{"compound": "hydroxylated (101) surface of α-cristobalite SiO2 with 4.9 single silanol groups nm⁻²", "system": "etch step (*NH)(*O)2SiF + HF(g) + H2O(g) → (*O)2SiF2···*NH2 + H2O(g) (HF adding across the Si-N back bond, with H2O as the proton's relay; NH in place of one of the site's O neighbours), 1.63 nm² cell", "method": "ωB97M-V//r2SCAN+rVV10", "remark": "not checked against measurements", "co-adsorption energy of both molecules before reaction (negative if bound) [eV]": -1.09, "reaction energy (from the separated reactants to the separated products) [eV]": -0.49, "reaction energy (from the separated reactants to the adsorbed products, before desorption) [eV]": -0.96, "desorption energy of the gaseous product [eV]": 0.47}
{"compound": "Si(100)-(2×1) bearing one H and one OH per dimer, with the OH groups lined up along one side of the row", "system": "etch step (*Si)2(*SiH)Si(OH) + H2O(g) + H2O(g) → (*Si)2Si(OH)2 + *SiH2 + H2O(g) (H2O breaking the Si-Si dimer bond, with a second H2O as the proton's relay), 1.18 nm² cell", "method": "RPBE//r2SCAN+rVV10", "remark": "not checked against measurements", "co-adsorption energy of both molecules before reaction (negative if bound) [eV]": -0.65, "reaction energy (from the separated reactants to the separated products) [eV]": -0.29, "reaction energy (from the separated reactants to the adsorbed products, before desorption) [eV]": -0.23, "desorption energy of the gaseous product [eV]": -0.06}
{"compound": "a-Si3N4 with 4.3 NH2/nm² and 4.3 NH/nm²", "system": "etch step (*N)3SiF + HF(g) + NH3(g) → (*N)2SiF2 + *NH + NH3(g) (HF breaking the Si-N back bond, with NH3 as the proton's relay), at the Si that starts bonded to F at 1.61, N at 1.74, N at 1.74 and N at 1.75 Å, whose 1.74 Å bond breaks, 1.16 nm² cell", "method": "rev-vdW-DF2//r2SCAN+rVV10", "remark": "not checked against measurements; one patch of a glass that a learned potential made; one site of one small amorphous model; the surface is metastable, as it has a lower form", "co-adsorption energy of both molecules before reaction (negative if bound) [eV]": -1.39}
{"compound": "(100)-(2×1) Si0.5Ge0.5 with one H on each dimer atom", "system": "etch step (*Si)2(*SiH)GeF + HF(g) + H2O(g) → (*Si)2GeF2 + *SiH2 + H2O(g) (HF breaking the Ge-Si dimer bond, with H2O as the proton's relay), at a site where one Ge atom starts bonded to F at 1.76, Si at 2.40, Si at 2.41, Si at 2.45 Å, 1.22 nm² cell", "method": "RPBE//r2SCAN+rVV10", "remark": "not checked against measurements; one random arrangement of the alloy", "co-adsorption energy of both molecules before reaction (negative if bound) [eV]": -0.41, "reaction energy (from the separated reactants to the separated products) [eV]": -0.23, "reaction energy (from the separated reactants to the adsorbed products, before desorption) [eV]": -0.21, "desorption energy of the gaseous product [eV]": -0.02}